{"formula": "Bi7MoO8(NO3)8", "sg": "Cm, no. 8", "xc": "HSE", "calculated band gap [eV]": 1.3}